Formula & Symmetry & Case & measured & Functional & Result \\
\hline
BiInSb2S3Te3 & Pm & - & - & r2SCAN+D3(BJ) & strong-absorption onset (α = 10 μm⁻¹) 1.261 eV; R at 589 nm 54.12 %; refractive index at a wavelength of 589 nm 4.960; imaginary refractive index (589 nm) 2.779; refractive index at a wavelength of 193 nm 1.172; imaginary refractive index (193 nm) 1.549 \\
RbVBr6 & F-43m & on the lattice of CsVBr6 & - & GW (G₀W₀@r2SCAN) & strong-absorption onset (α = 10 μm⁻¹) 2.706 eV; R at 589 nm 17.62 %; refractive index at a wavelength of 589 nm 2.447; imaginary refractive index (589 nm) 0.000; refractive index at a wavelength of 193 nm 2.229; imaginary refractive index (193 nm) 0.474 \\
AlAgO2 & P63/mmc & +2.4% biaxial strain in the (11-20) plane, other dimensions held & - & r2SCAN & strong-absorption onset (α = 10 μm⁻¹) 3.338 eV; R at 589 nm 18.09 %; refractive index at a wavelength of 589 nm 2.480; imaginary refractive index (589 nm) 0.000; refractive index at a wavelength of 193 nm 0.906; imaginary refractive index (193 nm) 0.919 \\
ordered ZnSe0.125Te0.875 & Pmm2 & +3.6% shear strain between [100] and [001] & - & LDA & strong-absorption onset (α = 10 μm⁻¹) 2.224 eV; R at 589 nm 32.89 %; refractive index at a wavelength of 589 nm 3.651; imaginary refractive index (589 nm) 0.360; refractive index at a wavelength of 193 nm 1.374 \\
BNH5Cl & Cmc21 & - & - & HLE17 & strong-absorption onset (α = 10 μm⁻¹) 8.050 eV; R at 589 nm 4.518 %; refractive index at a wavelength of 589 nm 1.540; imaginary refractive index (589 nm) 0.000; refractive index at a wavelength of 193 nm 1.705; imaginary refractive index (193 nm) 0.000 \\
SnIrTe & P21/c & - & - & r2SCAN & strong-absorption onset (α = 10 μm⁻¹) 1.313 eV; R at 589 nm 45.74 %; refractive index at a wavelength of 589 nm 4.644; imaginary refractive index (589 nm) 1.543; refractive index at a wavelength of 193 nm 1.425; imaginary refractive index (193 nm) 2.482 \\
2H β-GaSe & - & +1% uniaxial strain along [0001] & unstrained GaSe (phase not stated): refractive index 2.75 (single crystal, at 1547 nm) & rev-vdW-DF2 & strong-absorption onset (α = 10 μm⁻¹) 2.667 eV; R at 589 nm 30.18 %; refractive index at a wavelength of 589 nm 3.430; imaginary refractive index (589 nm) 0.162; refractive index at a wavelength of 193 nm 2.087; imaginary refractive index (193 nm) 2.535 \\
In2Te3 & I41md & - & - & v2-sregTM & strong-absorption onset (α = 10 μm⁻¹) 2.376 eV; R at 589 nm 29.09 %; refractive index at a wavelength of 589 nm 3.317; imaginary refractive index (589 nm) 0.276; refractive index at a wavelength of 193 nm 1.329; imaginary refractive index (193 nm) 2.062 \\
SnGe3Se3Te & Amm2 & +2% biaxial strain in the (100) plane & - & mBJ & strong-absorption onset (α = 10 μm⁻¹) 1.083 eV; R at 589 nm 62.48 %; refractive index at a wavelength of 589 nm 4.990; imaginary refractive index (589 nm) 4.162; refractive index at a wavelength of 193 nm 1.129; imaginary refractive index (193 nm) 1.978 \\
InSbSSe2 & P3m1 & +0.5% uniaxial strain along [11-20] & - & HSE06+D3(BJ) & strong-absorption onset (α = 10 μm⁻¹) 1.931 eV; R at 589 nm 45.65 %; refractive index at a wavelength of 589 nm 4.978; imaginary refractive index (589 nm) 0.950; refractive index at a wavelength of 193 nm 1.046; imaginary refractive index (193 nm) 1.922 \\
MgNa2IBr3 & Immm & at 1.5 GPa & - & PBEsol & strong-absorption onset (α = 10 μm⁻¹) 4.551 eV; R at 589 nm 10.56 %; refractive index at a wavelength of 589 nm 1.963; imaginary refractive index (589 nm) 0.000; refractive index at a wavelength of 193 nm 2.525; imaginary refractive index (193 nm) 1.049 \\
Pb2SnHf3O9 & Cmmm & - & - & r2SCAN & strong-absorption onset (α = 10 μm⁻¹) 3.515 eV; R at 589 nm 20.36 %; refractive index at a wavelength of 589 nm 2.644; imaginary refractive index (589 nm) 0.000; imaginary refractive index (193 nm) 1.732 \\
MgGeSe3 & Pnma & - & - & r2SCAN & strong-absorption onset (α = 10 μm⁻¹) 0.858 eV; R at 589 nm 37.46 %; refractive index at a wavelength of 589 nm 2.739; imaginary refractive index (589 nm) 1.881; refractive index at a wavelength of 193 nm 1.816; imaginary refractive index (193 nm) 2.067 \\
SrCuSF & P4/nmm & -2.4% uniaxial strain along [001] & - & HSE06 & strong-absorption onset (α = 10 μm⁻¹) 3.866 eV; R at 589 nm 14.36 %; refractive index at a wavelength of 589 nm 2.221; imaginary refractive index (589 nm) 0.000; refractive index at a wavelength of 193 nm 2.266; imaginary refractive index (193 nm) 1.121 \\
B4BiAsSb2 & Amm2 & -0.8% biaxial strain in the (001) plane & - & GW (G₀W₀@HSE06) & strong-absorption onset (α = 10 μm⁻¹) 3.210 eV; R at 589 nm 30.89 %; refractive index at a wavelength of 589 nm 3.502; imaginary refractive index (589 nm) 0.044; refractive index at a wavelength of 193 nm 2.259; imaginary refractive index (193 nm) 3.298 \\
chalcopyrite GaAgSe2 & - & - & refractive index 2.57 (chalcopyrite) & r2SCAN50 & strong-absorption onset (α = 10 μm⁻¹) 4.464 eV; R at 589 nm 16.04 %; refractive index at a wavelength of 589 nm 2.336; imaginary refractive index (589 nm) 0.000; refractive index at a wavelength of 193 nm 2.865; imaginary refractive index (193 nm) 1.076 \\
Mg4SSe2Te & Ama2 & - & - & evGW@r2SCAN & strong-absorption onset (α = 10 μm⁻¹) 5.580 eV; R at 589 nm 11.99 %; refractive index at a wavelength of 589 nm 2.059; imaginary refractive index (589 nm) 0.000; refractive index at a wavelength of 193 nm 3.286; imaginary refractive index (193 nm) 0.836 \\
InNa5F8 & R-3m & started as C2/m & - & r2SCAN & strong-absorption onset (α = 10 μm⁻¹) 7.404 eV; R at 589 nm 2.055 %; refractive index at a wavelength of 589 nm 1.335; imaginary refractive index (589 nm) 0.000; refractive index at a wavelength of 193 nm 1.467; imaginary refractive index (193 nm) 0.068 \\
SnZrSi2O8 & I-4 & - & - & PBEsol & strong-absorption onset (α = 10 μm⁻¹) 3.811 eV; R at 589 nm 14.34 %; refractive index at a wavelength of 589 nm 2.219; imaginary refractive index (589 nm) 0.000; refractive index at a wavelength of 193 nm 2.497; imaginary refractive index (193 nm) 0.560 \\
Zn5HgSe6 & P1 & - & - & HSE06 & strong-absorption onset (α = 10 μm⁻¹) 2.835 eV; R at 589 nm 27.92 %; refractive index at a wavelength of 589 nm 3.232; imaginary refractive index (589 nm) 0.163; refractive index at a wavelength of 193 nm 2.063; imaginary refractive index (193 nm) 2.196 \\
TiAlCuSe4 & I-4 & - & - & CAM-B3LYP & strong-absorption onset (α = 10 μm⁻¹) 5.114 eV; R at 589 nm 16.58 %; refractive index at a wavelength of 589 nm 2.373; imaginary refractive index (589 nm) 0.000; refractive index at a wavelength of 193 nm 2.242; imaginary refractive index (193 nm) 1.818 \\
GaIn4B2P7 & Imm2 & +3% biaxial strain in the (010) plane & - & HSE12 & strong-absorption onset (α = 10 μm⁻¹) 2.819 eV; R at 589 nm 30.38 %; refractive index at a wavelength of 589 nm 3.453; imaginary refractive index (589 nm) 0.102; refractive index at a wavelength of 193 nm 2.038; imaginary refractive index (193 nm) 2.866 \\
Ca2SrTeN4 & Pmn21 & - & - & HSE06 & strong-absorption onset (α = 10 μm⁻¹) 4.298 eV; R at 589 nm 13.08 %; imaginary refractive index (589 nm) 0.000; refractive index at a wavelength of 193 nm 2.371; imaginary refractive index (193 nm) 1.192 \\
ZnMgC & P42/mmc & - & - & r2SCAN & strong-absorption onset (α = 10 μm⁻¹) 2.000 eV; R at 589 nm 33.48 %; refractive index at a wavelength of 589 nm 3.651; imaginary refractive index (589 nm) 0.565; refractive index at a wavelength of 193 nm 2.142; imaginary refractive index (193 nm) 2.265 \\